Calculated properties

We ran HSE06 on the Ag_Mg defect in tetragonal Au3 Mg2 Sc2 Zn1 (P-4m2, No. 115) (1 in every 8 substituted) and found that its density of states within about 0.4 eV of the Fermi level is 0.412 states/eV per atom.
When triclinic Cd6 Se5 Te1 (P1, No. 1) is calculated with LDA, the density of states within about 0.4 eV of the Fermi level is 0.076 states/eV per atom.
When Pd8AuZn2 (Immm) is calculated with r2SCAN, the density of states within about 0.4 eV of the Fermi level is 0.882 states/eV per atom.
When a neutral Se vacancy (site 3 of 3) in Nb2W2S5Se3 (Cm) (24-atom cell) is calculated with r2SCAN+rVV10, the density of states within about 0.4 eV of the Fermi level is 0.428 states/eV per atom.
When orthorhombic C1 Sn1 Ti3 (Cmcm, No. 63) is calculated with r2SCAN, the density of states within about 0.4 eV of the Fermi level is 0.638 states/eV per atom.
We ran MS-B86bl on the neutral V_Na defect in rhombohedral Cl6 Mo1 Na1 (R-3, No. 148) (simulation box of 32 atoms) and found that its density of states within about 0.4 eV of the Fermi level is 0.341 states/eV per atom, its spin polarisation near the Fermi level is 91.62 %, its net spin moment of the cell is 3 μB and its largest spin moment on one atom is 0.778 μB.
When orthorhombic Fe3 Ni3 Pt2 (Pmmm, No. 47) is calculated with BEEF-vdW, the density of states within about 0.4 eV of the Fermi level is 0.821 states/eV per atom, the spin polarisation near the Fermi level is -51.35 % and the largest spin moment on one atom is 2.979 μB.
We ran optB88-vdW on Hf3Ru4Ge (Pmmm) and found that its density of states within about 0.4 eV of the Fermi level is 0.325 states/eV per atom.